Relaxed structures from a DFT study of the gas-phase protolysis ZrHF3 + H2 → ZrH2F2 + HF

They can include metastable forms and fragments. Learned potentials proposed many of the starting structures.

The products' complex (3 F, 3 H and 1 Zr atoms, singlet), relaxed in ωB97X-D3(BJ):
7
pbc="F F F"
Zr 0.489 0.01 -0.446
F 0.787 0.237 1.448
F 2.179 0.11 -1.283
F -1.644 -0.104 0.784
H -0.086 -1.682 -0.92
H -1.296 0.019 1.649
H -0.428 1.41 -1.233
